Calculated properties

YAu<sub>3</sub>O<sub>6</sub> (space group I4<sub>1</sub>/a)
functional: DFT-r2SCAN
formation energy from the elements: -1.12 eV per atom

Nb<sub>3</sub>N<sub>4</sub> (space group I4/mmm)
functional: DFT-r2SCAN
formation energy from the elements: -1.15 eV per atom

Li<sub>24</sub>Zr<sub>6</sub>O<sub>19</sub>(O<sub>2</sub>)<sub>5</sub> (space group P1)
functional: r²SCAN+rVV10
formation energy from the elements: -2.44 eV per atom

C6Bi11 (space group P-3m1), no spin
functional: r²SCAN+rVV10
formation energy from the elements: 0.08 eV per atom

WRuIr2Pt (space group C2/m)
functional: DFT-r2SCAN
formation energy from the elements: -0.28 eV per atom

InAlSe<sub>2</sub>S (space group Cc)
functional: r²SCAN+rVV10
formation energy from the elements: -0.91 eV per atom

Ba<sub>3</sub>Mo<sub>2</sub>As<sub>4</sub> (space group F-43m)
functional: DFT-r2SCAN
formation energy from the elements: -0.83 eV per atom

Ru3Pt3Ga (space group R-3m)
functional: DFT-r2SCAN
formation energy from the elements: -0.24 eV per atom

PtSnO (space group P-1)
functional: r²SCAN+rVV10
formation energy from the elements: -1.15 eV per atom

Zr<sub>3</sub>Nb<sub>4</sub>N<sub>8</sub> (space group R3m)
functional: DFT-r2SCAN
formation energy from the elements: -1.52 eV per atom

BaTe<sub>2</sub>O<sub>7</sub> (space group Cmcm)
functional: DFT-r2SCAN
formation energy from the elements: -1.57 eV per atom

TiTa<sub>2</sub>AgZnSn<sub>2</sub>Ge (space group P4bm)
functional: DFT-r2SCAN
formation energy from the elements: -0.05 eV per atom

InIrO (space group P-3)
functional: DFT-r2SCAN
formation energy from the elements: -0.95 eV per atom

tungsten dinitride (space group P-6m2), ISPIN = 1
functional: DFT-r2SCAN
formation energy from the elements: -0.36 eV per atom

Cr<sub>2</sub>Ga<sub>2</sub>C (space group P6<sub>3</sub>/mmc)
functional: DFT-r2SCAN
formation energy from the elements: -0.07 eV per atom

Ca<sub>2</sub>Cu<sub>2</sub>Te<sub>3</sub> (space group C2/m)
functional: DFT-r2SCAN
formation energy from the elements: -1.10 eV per atom

Ta<sub>4</sub>CrSi<sub>3</sub> (space group I4/mcm)
functional: DFT-r2SCAN
formation energy from the elements: -0.58 eV per atom

Sc<sub>2</sub>GeS<sub>5</sub> (space group Pmmn)
functional: r²SCAN+rVV10
formation energy from the elements: -1.51 eV per atom

Co<sub>5</sub>Al<sub>2</sub>Te<sub>3</sub> (space group P6<sub>3</sub>mc)
functional: r²SCAN+rVV10
formation energy from the elements: -0.23 eV per atom

K<sub>3</sub>Cu<sub>3</sub>P<sub>2</sub> (space group R-3m)
functional: optB86b-vdW
formation energy from the elements: -0.38 eV per atom

tin (space group Pm-3m)
functional: DFT-r2SCAN
formation energy from the elements: 0.14 eV per atom
expt.: Sn (gray, Fd-3m): formation enthalpy = -2.1 kJ/mol (298 K, relative to white Sn)

Zn<sub>3</sub>GeO<sub>5</sub> (space group P2<sub>1</sub>/c)
functional: DFT-r2SCAN
formation energy from the elements: -1.70 eV per atom

Nb7C2 (space group R-3m)
functional: DFT-r2SCAN
formation energy from the elements: -0.23 eV per atom

ZnTaN2 (space group R-3m)
functional: DFT-r2SCAN
formation energy from the elements: -0.80 eV per atom